DFT results

| formula | space group | case | functional | remark | result |
|---|---|---|---|---|---|
| boron arsenide (BAs) | #216 | antiphase boundary with (110) as its boundary plane, translated parallel to the fault from the ideal position, compressed 3% perpendicular to it at constant stress, mechanical work included | PBEsol on r2SCAN geometries | not checked against measurements | planar fault energy 285 mJ/m² |
| silicon carbide (SiC) | #186 | (11-20) IDB* | DFT (r2SCAN) | not checked against measurements | planar fault energy 530 mJ/m² |
| GaP | F-43m | antiphase boundary on (110), after sliding sideways from the ideal structure, under 3% tensile strain along the plane's normal, counting the work against that constant stress | PBEsol on r2SCAN geometries | not checked against measurements | planar fault energy 492 mJ/m² |
| GaAs | F-43m | antiphase boundary on (110), after sliding sideways from the ideal structure | LDA on r2SCAN geometries | not checked against measurements | planar fault energy 432 mJ/m² |
| (111) intrinsic SF in a zincblende CdTe0.833Se0.167 mixed crystal with randomly distributed alloy atoms | - | no solute enrichment or depletion | HSE06 on r2SCAN geometries | the same calculation in r2SCAN missed its lab check | fault energy γ 7.5 mJ/m² |
| indium phosphide (InP) | #216 | intrinsic-type stacking fault on the (111) plane, 3% tensile strain normal to the plane, including the work done against the constant normal stress | HSE06 on r2SCAN geometries | not checked against measurements | planar fault energy 13.2 mJ/m² |
| indium arsenide (InAs) | #216 | antiphase boundary with (110) as its boundary plane, translated parallel to the fault from the ideal position, compressed 3% perpendicular to it at constant stress, mechanical work included | PBEsol on r2SCAN geometries | not checked against measurements | planar fault energy 373 mJ/m² |
| beryllium oxide (BeO) | #186 | (10-10) IDB*, normal strain of −3% across the plane (negative = compressive), σ_⊥ held at the resulting value and its work included | PBEsol on r2SCAN geometries | not checked against measurements | planar fault energy 252 mJ/m² |
| aluminum arsenide (AlAs) | #216 | intrinsic-type stacking fault on the (111) plane, 2×10²⁰ e⁻/cm³ in the conduction band | HSE06 on r2SCAN geometries | not checked against measurements | planar fault energy 28.9 mJ/m² |
| GaN | F-43m | antiphase boundary on (112), after sliding sideways from the ideal structure, mean of two inequivalent boundaries | PBEsol on r2SCAN geometries | not checked against measurements; the two boundaries charge each other, so it depends on their spacing | planar fault energy 3606 mJ/m² |
| CdS | P63mc | I2 stacking fault on (0001) | HSE06 on r2SCAN geometries | - | planar fault energy 12.0 mJ/m² |
| PtCu3 | #221 | coherent (111) twin boundary | PBEsol on r2SCAN geometries | not checked against measurements | planar fault energy 21.5 mJ/m² |
| indium antimonide (InSb) | #216 | coherent (111) twin boundary, rotational twin, 3% out-of-plane tensile strain, constant-stress energetics (work against the stress included) | HSE06 on r2SCAN geometries | not checked against measurements; the cell has little or no gap | planar fault energy 13.0 mJ/m² |
| zinc sulfide (ZnS) | #216 | intrinsic-type stacking fault on the (111) plane, hole concentration 10×10²⁰ cm⁻³ | DFT (r2SCAN) | not checked against measurements | planar fault energy 13.4 mJ/m² |
| cobalt aluminide (CoAl) | #221 | antiphase boundary with (110) as its boundary plane, fault vector 1/2[1-11], after lateral relaxation from the ideal structure, 3% tensile strain normal to the plane, including work against the constant stress | PBEsol on r2SCAN geometries | the same calculation in r2SCAN missed its lab check | planar fault energy 886 mJ/m² |
| GaSb | F-43m | intrinsic stacking fault on (111), with 10×10²⁰ free electrons per cm³ | LDA on r2SCAN geometries | not checked against measurements | planar fault energy 36.5 mJ/m² |
| BN | F-43m | extrinsic stacking fault on (111) | HSE06 on r2SCAN geometries | not checked against measurements | planar fault energy 191 mJ/m² |
| aluminum (Al) | #225 | extrinsic stacking fault (ESF) on (111) | PBEsol on r2SCAN geometries | not checked against measurements | planar fault energy 120 mJ/m² |
| ZnTe | F-43m | intrinsic stacking fault on (111), with 10×10²⁰ free holes per cm³ | DFT (r2SCAN) | not checked against measurements | planar fault energy 22.8 mJ/m² |
| silicon (Si) | #194 | four-layer cubic inclusion on (0001), for the pair of bounding faces | LDA on r2SCAN geometries | not checked against measurements | planar fault energy -112 mJ/m² |
| rhodium (Rh) | #225 | intrinsic-type stacking fault on the (111) plane | DFT (r2SCAN) | - | planar fault energy 248 mJ/m²; unrelaxed fault energy 253 mJ/m² |
| carbon (C) | #227 | intrinsic-type stacking fault on the (111) plane, hole concentration 2×10²⁰ cm⁻³ | HSE06 on r2SCAN geometries | not checked against measurements | planar fault energy 312 mJ/m² |
| intrinsic fault in the (111) stacking of a random fcc Ir0.5Rh0.5 alloy | - | no solute enrichment or depletion | DFT (r2SCAN) | this method missed its lab check | fault energy γ 325 mJ/m² |
| Ag | Fm-3m | coherent twin boundary on (111), under 2% tensile biaxial strain in the plane | RPBE on r2SCAN geometries | not checked against measurements | planar fault energy 8.2 mJ/m² |
| germanium (Ge) | #227 | intrinsic-type stacking fault on the (111) plane, 2% biaxial tensile strain in the plane | PBEsol on r2SCAN geometries | not checked against measurements | planar fault energy 84.1 mJ/m² |
| aluminum antimonide (AlSb) | #216 | coherent (111) twin boundary, rotation twin, n = 10×10²⁰ cm⁻³ | LDA on r2SCAN geometries | not checked against measurements | planar fault energy 7.3 mJ/m² |
| the intrinsic stacking fault on (111) in a random zinc-blende Ga0.667In0.333As alloy | - | without segregation | HSE06 on r2SCAN geometries | the same calculation in r2SCAN missed its lab check | fault energy γ 34.9 mJ/m² |
| ruthenium monosilicide (RuSi) | #221 | antiphase boundary with (110) as its boundary plane, fault vector 1/2[1-11], slid laterally off the ideal configuration | RPBE on r2SCAN geometries | the same calculation in r2SCAN missed its lab check | planar fault energy 254 mJ/m² |
| boron phosphide (BP) | #216 | coherent (111) twin boundary, rotation-type twin | LDA on r2SCAN geometries | not checked against measurements | planar fault energy -0.6 mJ/m² |
| aluminum nitride (AlN) | #186 | I2-type BSF on (0001), hole concentration 10×10²⁰ cm⁻³ | DFT (r2SCAN) | not checked against measurements | planar fault energy 209 mJ/m² |
| Pb | Fm-3m | intrinsic stacking fault on (111) | PBEsol on r2SCAN geometries | - | planar fault energy 48.0 mJ/m² |
| aluminum phosphide (AlP) | #216 | antiphase boundary with (112) as its boundary plane, with a lateral rigid-body shift off the ideal structure, averaged over both inequivalent boundaries | PBEsol on r2SCAN geometries | not checked against measurements; the two boundaries charge each other, so it depends on their spacing | planar fault energy 1303 mJ/m² |